Computed values

a-InGaZnO (In:Ga:Zn = 2:3:1), Ga atom (bonded to 4 O at 1.80 to 1.88 Å), defect-free, quenched sample 1 | r²SCAN with semicore states (remark: such values missed their lab check; a learned potential made the glass) | quadrupole coupling C_Q of ⁷¹Ga 20.4 MHz